Computed values

| Compound | System | Theory | Remark | Result |
|---|---|---|---|---|
| SnO2 (P42/mnm) with a substitutional phosphorus concentration of 1.7×10²¹ cm⁻³ (6.25% of the tin positions) | periodic array of neutral dopants, at the undoped r2SCAN lattice, no spin-orbit coupling | HSE06 on r2SCAN geometries | not checked against measurements | E_F relative to the CB edge (undoped host, rigid bands, equal number of added electrons) 1.620 eV; DOS(E_F) of the pristine host under equivalent rigid-band electron doping 2.1e+21 per eV per cm³ |
| In2O3 (space group Ia-3) with 6.25% of the In atoms replaced by Nb (1.9×10²¹ cm⁻³) | periodic array of neutral dopants, site beside 6 O, at the undoped r2SCAN lattice, site symmetry 2, no spin-orbit coupling | LAK on r2SCAN geometries | not checked against measurements; another form is close in energy, and other methods may prefer it; the Fermi level is uncertain | Fermi level relative to the conduction band minimum 1.497 eV |
| ZnO:Y (P63mc, [Y] = 2.6×10²¹ cm⁻³, 6.25% of Zn sites) | periodic array of neutral dopants, at the undoped r2SCAN lattice, no spin-orbit coupling | DFT-r2SCAN | not checked against measurements | height of the Fermi level above the conduction band bottom in the undoped crystal with the same free-electron density and a uniform neutralising background 1.785 eV |
| InGaZnO4 (R3m) with Zr on 6.25% of the Ga sites (7.7×10²⁰ cm⁻³) | crystal with Ga and Zn in separate layers, periodic array of neutral dopants, at the undoped r2SCAN lattice, no spin-orbit coupling | DFT-r2SCAN | not checked against measurements | height of the Fermi level above the conduction band bottom in the undoped crystal with the same free-electron density and a uniform neutralising background 1.003 eV |
| heavily tungsten-doped SnO2 (P42/mnm) with 2.08% tin-site substitution (5.7×10²⁰ cm⁻³) | periodic array of neutral dopants, at the undoped r2SCAN lattice, no spin-orbit coupling | DFT-r2SCAN | not checked against measurements | height of the Fermi level above the conduction band bottom in the undoped crystal with the same free-electron density and a uniform neutralising background 0.900 eV |
| In2O3 (space group Ia-3) with 6.25% of the In atoms replaced by Hf (1.9×10²¹ cm⁻³) | periodic array of neutral dopants, site beside 6 O, at the undoped r2SCAN lattice, site symmetry 2, no spin-orbit coupling | HSE06 on r2SCAN geometries | not checked against measurements; another form is close in energy, and other methods may prefer it | Fermi level relative to the conduction band minimum 1.670 eV |
| bismuth-doped SiGe (F-43m) with a dopant concentration of 2.2×10²⁰ atoms/cm³ (0.926% of the silicon replaced) | ordered alloy, periodic array of neutral dopants, at the undoped r2SCAN lattice, no spin-orbit coupling | TASK on r2SCAN geometries | not checked against measurements | E_F relative to the CB edge (undoped host, rigid bands, equal number of added electrons) 0.104 eV; DOS(E_F) of the pristine host under equivalent rigid-band electron doping 3.1e+21 per eV per cm³ |
| GaN:Ge (P63mc, [Ge] = 2.7×10²¹ cm⁻³, 6.25% of Ga sites) | periodic array of neutral dopants, at the undoped r2SCAN lattice, no spin-orbit coupling | DFT-r2SCAN | not checked against measurements | E_F relative to the CB edge (undoped host, rigid bands, equal number of added electrons) 1.883 eV; DOS(E_F) of the pristine host under equivalent rigid-band electron doping 3.7e+21 per eV per cm³ |
| silicon-doped InP (F-43m) with a dopant concentration of 6.1×10²⁰ atoms/cm³ (3.12% of the indium replaced) | periodic array of neutral dopants, at the undoped r2SCAN+rVV10 lattice, no spin-orbit coupling | HSE06 on r2SCAN geometries | not checked against measurements; the sampled k-points may miss some valleys | height of the Fermi level above the conduction band bottom in the undoped crystal with the same free-electron density and a uniform neutralising background 0.990 eV |
| GaN in the P63mc structure containing 9.2×10²⁰ silicon impurities per cubic centimeter on 2.08% of the gallium lattice positions | periodic array of neutral dopants, at the undoped r2SCAN lattice, no spin-orbit coupling | HSE06 on r2SCAN geometries | not checked against measurements | Fermi level relative to the conduction band minimum 1.174 eV |
| antimony-doped SiGe (F-43m) with a dopant concentration of 7.3×10²⁰ atoms/cm³ (3.12% of the silicon replaced) | ordered alloy, periodic array of neutral dopants, at the undoped r2SCAN lattice, no spin-orbit coupling | DFT-r2SCAN | not checked against measurements | height of the Fermi level above the conduction band bottom in the undoped crystal with the same free-electron density and a uniform neutralising background 0.234 eV |
| ZnO (P63mc) with Sb on 1.39% of the Zn sites (5.9×10²⁰ cm⁻³) | periodic array of neutral dopants, at the undoped r2SCAN lattice, site symmetry 3m, no spin-orbit coupling | TASK on r2SCAN geometries | not checked against measurements; another form is close in energy, and other methods may prefer it | E_F relative to the CB edge (undoped host, rigid bands, equal number of added electrons) 0.789 eV; DOS(E_F) of the pristine host under equivalent rigid-band electron doping 1.4e+21 per eV per cm³ |
| heavily tellurium-doped 3C-SiC (F-43m) with 1.56% carbon-site substitution (7.6×10²⁰ cm⁻³) | periodic array of neutral dopants, at the undoped r2SCAN lattice, no spin-orbit coupling | TASK on r2SCAN geometries | not checked against measurements | height of the Fermi level above the conduction band bottom in the undoped crystal with the same free-electron density and a uniform neutralising background 0.691 eV |
| ZnO (P63mc) with In on 6.25% of the Zn sites (2.6×10²¹ cm⁻³) | periodic array of neutral dopants, at the undoped r2SCAN lattice, no spin-orbit coupling | TASK on r2SCAN geometries | not checked against measurements; the Fermi level is uncertain | Fermi level relative to the conduction band minimum 1.640 eV |
| R3m InGaZnO4 with Ge substituted for 6.25% of the Zn atoms (7.7×10²⁰ cm⁻³) | crystal with Ga and Zn in separate layers, periodic array of neutral dopants, at the undoped r2SCAN lattice, no spin-orbit coupling | DFT-r2SCAN | not checked against measurements | height of the Fermi level above the conduction band bottom in the undoped crystal with the same free-electron density and a uniform neutralising background 1.423 eV |
| bulk InAs (F-43m) in which Se substitutes for 6.25% of the As (N_Se = 1.1×10²¹ cm⁻³) | periodic array of neutral dopants, at the undoped r2SCAN+rVV10 lattice, no spin-orbit coupling | DFT-r2SCAN | not checked against measurements; the sampled k-points may miss some valleys | Fermi level relative to the conduction band minimum 1.441 eV |